Ru (P63/mmc), Ta on Ru's site, 96-site supercell by DFT (r2SCAN) -> Ta Bader charge 1.36 e, d_min(Ta-Ru) 2.68 Å, off-centre shift of tantalum relative to its lattice site 0.00 Å, CN(Ta) 12, relaxation volume ΔV_rel 4.1 Å^3, minimum eigenvalue of the force-dipole tensor 8.0 eV
Mo diffusion along the Ir(111)/Si-terminated 3C-SiC(111) coincidence interface, 4:3 heterointerface supercell, azimuthal angle 30°, misfit strain of 1.9% and 1.9% accommodated in SiC by DFT (PBEsol) (remark: the same calculation in r2SCAN missed its lab check; an idealized interface) -> Mo–V pair migration energy along [-101] (Ir sites) 3.17 eV, Mo–V pair migration energy along [1-21] (Ir sites) 3.17 eV
Al3Sc (Pm-3m, No. 221), sulfur hopping between interstitial positions, S2 pressure of 1 bar, dilute limit assumed, compound phases excluded by RPBE + harmonic transition-state theory on rescaled r2SCAN geometries and vibrations (remark: not checked against measurements) -> log₁₀ of the permeability Φ (atoms m⁻¹ s⁻¹) at 400 °C 0.2
interfacial diffusion of Mn at the Rh(111)/β-Si3N4(0001) coincidence interface, 25:3 heterointerface supercell, azimuthal angle 30°, misfit strain of 2% and 2% accommodated in Si3N4 by RPBE (remark: the same calculation in r2SCAN missed its lab check; an idealized interface) -> segregation energy relative to the most stable site in bulk Rh (negative = favourable) -0.33 eV
interstitial O atom in the vicinity of the a-HfO2/a-InGaZn4O7 interface, 0.1 Å into the amorphous HfO2 from interface 2, bonded to 1 O in charge +2 and to 2 Hf + 1 In in charge -2, E_F at the VBM of amorphous InGaZn4O7, vs. O2 molecules by DFT (r2SCAN) (remark: one site in one model; the defect moves or rebonds away from this site; its depth differs with its charge; not checked against measurements) -> formation energy (q = -1) 1.92 eV
gas-phase silylation Rh(Me-amd)(CO)2 + Si2H6 → Rh(SiH3)(CO)2 + SiH3N(C(CH3)(NCH3))(CH3), Me-amd: N,N'-dimethylacetamidinate by ωB97X-D3(BJ) -> entropy of reaction at 298 K and 1 bar 25.7 J/(mol K), ΔZPE of reaction 3.2 kJ mol⁻¹
InGaZnO4 (amorphous), O atom (bonded to 1 In, 1 Ga and 2 Zn; 3.64 Å from the defect) at an O vacancy with one H 2.3 Å away (charge +1; as H on metal; the missing O was bonded to 1 In, 1 Ga and 2 Zn; the metals nearest to the vacant site are Ga at 2.0 Å, Zn at 2.2 Å, Zn at 2.4 Å, In at 3.0 Å and Ga at 3.1 Å) by HSE06 on r2SCAN geometries (remark: such values missed their lab check; a learned potential made the glass) -> ¹⁷O quadrupole coupling constant (C_Q) 3.19 MHz
Ga-Zn-O in the amorphous phase (Ga:Zn at. ratio 2:1), Ga atom (bonded to 4 O at 1.79 to 1.99 Å), defect-free, melt-quenched sample 3 by LAK on r2SCAN geometries (remark: such values missed their lab check; a learned potential made the glass; the sign means little, as η is near 1) -> gallium-71 quadrupolar coupling C_Q 20.7 MHz
reaction Mo((CH3)3CNH)((CH3)3CN)N* → Mo((CH3)3CN)2N* + H* on Mo/N-terminated β-Mo2N(001) by rev-vdW-DF2 (remark: this method missed its lab check; the program warned about an electronic state; the barrier may be far too high, as the path may not begin at the reactant's lowest pose) -> activation energy from the adsorbed reactant 1.21 eV
interstitial Co in amorphous La2Hf2O7, E_F = E_g/2 above the VBM by r2SCAN+rVV10 on r2SCAN geometries (remark: not checked against measurements; a learned potential made the glass) -> stable charge state q 2 e
(0001) surface of β-Si3N4 bearing 6.0 NH2 and 6.0 NH per square nanometer, band of the symmetric N-H stretch of weakly hydrogen-bonded NH2 bonded to Si (one mode per cell) at the reacting site after the step N-H* + N-HfCl3* → (N)2HfCl2* + HCl (earlier: HfCl4 binds at N-H and loses Cl as HCl), 1.5 nm² per periodic cell by r2SCAN+rVV10 (remark: not checked against measurements; the product may have lower forms) -> surface-normal component of the infrared intensity per cell 1.8 km/mol
surface reaction RhCl(PF3)2(ads) + Al(CH3)2(ads) → Al(CH3)2Cl(ads) + Rh(PF3)2(ads) on Rh(100) by harmonic transition-state theory on rev-vdW-DF2 (remark: this method missed its lab check on barriers; a bond is so stretched that an adsorbate may be little more than its pieces) -> log10 k_fwd (s⁻¹ per site, unit coverages) at 200 °C 9.5, log10 k_fwd (s⁻¹ per site, unit coverages) at 300 °C 10.0, log10 k_fwd (s⁻¹ per site, unit coverages) at 400 °C 10.3